formula, space group, case, theory, remark, result
Ca3Al2As4, C2/c, -, SCAN, doubtful: it includes the strain energy of another functional's geometry, heat of formation -1.10 eV atom⁻¹
Rb3AgI2, Immm, -, WC, doubtful, CBM effective mass 0.67 mₑ
RbTlIn2Cl4, P2/m, +3.6% biaxial strain in the (010) plane, LDA, -, average volume per atom 31.4 A^3/atom
Mg3Zn4Te7, R3m, -, PBEsol, -, heat of formation -0.57 eV atom⁻¹
In2Ga4PAs5, Pmm2, -2.4% uniaxial strain along [001], r2SCAN, without LO-TO splitting, highest optical phonon frequency at Γ 362 1/cm
Cd2HgZn3S6, P3m1, -1% biaxial strain in the (10-10) plane, HSE06, -, calculated band gap 1.90 eV
BaErB2O6, R-3, -, SevenNet-0 (machine-learned potential), -, K0 64 GPa
HfSnSi2CGe3, Cm, -, r2SCAN, -, density of electronic states g(E) within roughly 0.2 eV on either side of the Fermi level 0.096 states/eV per atom
Ti3CN2, Cm, -, SOGGA11, -, density of electronic states g(E) within roughly 0.2 eV on either side of the Fermi level 0.834 states/eV per atom
CdBe4S2Se3, Imm2, "+3% uniaxial strain along [010], other dimensions held", SCAN+rVV10, -, calculated band gap 2.52 eV
LaYO3, P-3m1, 2 + 2 superlattice, r2SCAN, -, crystal density 6.107 g/cm³; ⟨dNN⟩ 2.349 Å; cell parameter a 3.800 Å; c 11.99 Å; average distance d_avg from La to the 7 nearest atoms 2.502 Å; average distance d_avg from Y to the 7 nearest atoms 2.412 Å
Rb4ZnSb2, R-3m, on the lattice of K4ZnSb2, HSE06, -, calculated min. direct gap 1.670 eV